hybrid DFT (HSE06) gives Ta4NbFe [C2/m, #12] a calculated energy band gap of 0.00 eV.